[r2SCAN+rVV10] Sc4SbAs3 [Pm-3m]: enthalpy of formation = -1.4 eV per atom
[r2SCAN] Ca2MgSc2HfO8 [P2_1/c]: incompressibility = 151 GPa
[r2SCAN+U] Sr40YCu15O64 [I-4m2]: calculated electronic band gap = 0.8 eV
[r2SCAN+rVV10] Hg2In8SnSe3S13 [R3m]: average volume per atom = 24 Å3/atom
[r2SCAN+rVV10] Heusler Ru2VGa: enthalpy of formation = -0.6 eV per atom
[r2SCAN] Ti2CrOs3 [P-3m1]: maximum magnetic moment on an individual atom = 2.29 μ_B, magnetisation μ0M = 0.00 T, magnitude of the spin polarisation P at the Fermi energy = 0.00 %, energy advantage of parallel spin alignment over the best alternative arrangement = -73 meV per magnetic atom
[r2SCAN] Ru2B3 [P6_3/mmc]: shear elastic modulus = 190 GPa, E-modulus = 475 GPa
[r2SCAN+rVV10] Mg8Ga11Sn8As27 [I-4m2]: enthalpy of formation = -0.4 eV per atom